Calculated properties

LaFePtGe2 (I-4m2, no. 119) (under biaxial strain of +3% in the (001) plane) was studied in DFT (PBE), where its net magnetic moment μ equals 0.49 μ_B/atom.
Li2CrSiO5 (Pmn21) was studied in r2SCAN meta-GGA, where its net magnetic moment μ equals 0.22 μ_B/atom.